Simulation summary

monoclinic GaBAl$_4$N$_6$ in Cm / PET-MAD-S 1.6 (machine-learned potential) / lowest optical phonon at the zone centre (negative if imaginary): -216.7 cm⁻¹
tetragonal NaLaRu$_2$O$_6$ in P4/mmm / MACE-MPA-0 (machine-learned potential) / lowest optical phonon at the zone centre (negative if imaginary): 10.08 cm⁻¹
rhombohedral YInNi$_2$O$_6$ in R3 / PET-OMat-S (machine-learned potential) / lowest optical phonon at the zone centre (negative if imaginary): 128.7 cm⁻¹
rhombohedral CdZnSSe in R3m, (0001) in-plane biaxial strain of +0.5% / Stillinger-Weber (force field) / lowest optical phonon at the zone centre (negative if imaginary): 93.50 cm⁻¹
WGe in P-6m2 / DFT (r2SCAN) / lowest optical phonon at the zone centre (negative if imaginary): 223.1 cm⁻¹
hexagonal TaN in P6$_3$/mmc, (0001) in-plane biaxial strain of -3% / DFT (r2SCAN) / lowest optical phonon at the zone centre (negative if imaginary): 151.6 cm⁻¹
monoclinic ordered Ge$_{0.125}$Si$_{0.875}$ in Cm, under 1 GPa / Tersoff (force field) / lowest optical phonon at the zone centre (negative if imaginary): 142.7 cm⁻¹
rhombohedral Sc$_2$InGaO$_6$ in R3 / MACE-MPA-0 (machine-learned potential) / lowest optical phonon at the zone centre (negative if imaginary): 143.1 cm⁻¹
tetragonal ordered GaP$_{0.25}$Sb$_{0.75}$ in P$\bar{4}$m2 / DFT-PBEsol / lowest optical phonon at the zone centre (negative if imaginary): 43.28 cm⁻¹
rhombohedral Ag$_2$Mg$_2$CO in R3m / MACE-MPA-0 (machine-learned potential) / lowest optical phonon at the zone centre (negative if imaginary): -117.2 cm⁻¹
tetragonal Sr$_2$NbSnO$_6$ in P4/mmm / SevenNet-0 (machine-learned potential) / lowest optical phonon at the zone centre (negative if imaginary): 36.68 cm⁻¹
tetragonal Si$_2$CGe in P$\bar{4}$m2, (001) in-plane biaxial strain of +2% / DFT-PBE / lowest optical phonon at the zone centre (negative if imaginary): 149.6 cm⁻¹